DFT results

Sc3KO5 (No. 12); r²SCAN+rVV10; density 3.46 g/cc; E_compound − E_competing phases 40 meV/atom; cohesion energy 6.60 eV atom⁻¹
ZnGeN2 (P3m1); DFT-HSE06; calculated VBM–CBM gap 2.66 eV [measured: ZnGeN2 (orthorhombic, Pna21): band gap 3.3 eV (direct)]
ordered Sn0.025Ge0.625Si0.35 (No. 81), (210) facet; DFT-r2SCAN; E_surf 1.31 J/m2
RuMgSr2Si2 (No. 129); DFT-PBEsol; average volume per atom 23.3 Å^3/atom